Computed values

crystal & space group & case & method & remark & energy of formation [eV] \\
\hline
RhCu$_{2}$Zn$_{5}$ & C2/m & neutral Rh-on-Zn antisite (next to 4 Cu, 2 Rh and 6 Zn), vs. pure elements, 32 atoms/cell & r2SCAN+D3(BJ)-ATM & doubtful & 0.0 \\
Ni$_{7}$Ge$_{4}$ & P$\bar{6}$m2 & neutral Ni vacancy (site 1 of 4), in the nickel-rich limit, using a cell of 33 atoms & GGA-PBEsol & - & 0.1 \\
HfRhNiSn & F$\bar{4}$3m & neutral Hf-on-Ni antisite, vs. pure elements, 32 atoms/cell & r2SCAN meta-GGA & - & 1.2 \\
Hf2PdNi9 & P4/mmm & neutral Ni vacancy (site 3 of 4), 48-atom cell, from the pure elements & r2SCAN+rVV10 & doubtful: it includes the strain energy of another functional's geometry & 1.6 \\
SrPd$_{2}$Bi$_{2}$ & P$\bar{1}$ & neutral Sr vacancy, vs. pure elements, 30 atoms/cell & r2SCAN meta-GGA & - & 3.4 \\
Pt$_{2}$Cu$_{3}$Al$_{4}$ & P2/m & neutral B in an interstitial position, vs. pure elements, 36 atoms/cell & DFT-LDA & doubtful: it includes the strain energy of another functional's geometry & 0.5 \\
W$_{2}$GaSi$_{3}$ & P4mm & neutral W-on-Ga antisite, vs. pure elements, 24 atoms/cell & GGA-PBEsol & - & 1.6 \\
MgCu4Zn3 & P4/mmm & neutral Zn vacancy (site 3 of 3), 32-atom cell, from the pure elements & vdW-DF-cx & doubtful: it includes the strain energy of another functional's geometry & 2.0 \\
ordered MoS$_{0.25}$Se$_{1.25}$Te$_{0.5}$ & P3m1 & neutral Te vacancy (site 2 of 2), vs. pure elements, 36 atoms/cell & r2SCAN+D3(BJ) & - & 2.2 \\
ordered SrS$_{0.2}$Se$_{0.8}$ & I4/mmm & neutral Sr vacancy (next to 4 S and 2 Se), vs. pure elements, 30 atoms/cell & HSE06 hybrid DFT & doubtful: it includes the strain energy of another functional's geometry & 7.8 \\
MnCu$_{2}$Ga & P4/mmm & neutral Cu-on-Ga antisite, vs. pure elements, 32 atoms/cell & optPBE-vdW & doubtful: it includes the strain energy of another functional's geometry & 0.8 \\
WMoIrRh & Pmmm & neutral W vacancy, vs. pure elements, 32 atoms/cell & HSE06 hybrid DFT & doubtful: it includes the strain energy of another functional's geometry & 3.7 \\
YNi2GeP & I4mm & neutral P interstitial, 25-atom cell, from the pure elements & HSE06 hybrid DFT & doubtful: it includes the strain energy of another functional's geometry & 3.2 \\
Ag$_{3}$As$_{2}$O$_{8}$ & P$\bar{1}$ & neutral Ag vacancy (4-fold site), vs. pure elements, 26 atoms/cell & HSE06 hybrid DFT & doubtful: it includes the strain energy of another functional's geometry & 2.2 \\
Au$_{4}$Cu$_{3}$ & I4/mmm & neutral Au-on-Cu antisite (13-fold site), in the copper-rich limit, using a cell of 35 atoms & PET-OMAD-S (machine-learned potential) & - & 0.1 \\
La$_{2}$ScPt$_{3}$Si$_{4}$ & P$\bar{4}$m2 & neutral Pt-on-Si antisite (site 2 of 3), vs. pure elements, 30 atoms/cell & r2SCAN meta-GGA & - & 1.3 \\